GeSi5N8 (Pm), -1.5% biaxial strain in the (001) plane | GFN1-xTB (tight binding) | calculated minimum direct band gap 4.181 eV